Computed values

formula  case  method  remark  Bader charge of the attacked W [e]  Bader charge of the leaving O [e]
glassy WO$_{3}$  reaction W-O + HBr → W-Br + H-O of one molecule with one W-O bond, single representative site in the absence of the molecule, bond length 1.91 Å, bond angle 108° at O, nearest neighbors 5 O for the attacked W and 2 W for the leaving O  r2SCAN+rVV10  a learned potential made the glass; its cells are open ones, with large voids  2.99  -1.05